Simulation summary

Compound	Method	Remark	Log10 of the desorption rate constant in s⁻¹ (200 °C)	Log10 of the desorption rate constant in s⁻¹ (300 °C)	Log10 of the desorption rate constant in s⁻¹ (400 °C)
AlFI2* on Al-terminated Ni2Al3(10-11)	detailed balance with unit sticking on RPBE//rev-vdW-DF2	the same calculation in rev-vdW-DF2 missed its lab check on binding energies	-2.9	0.5	2.9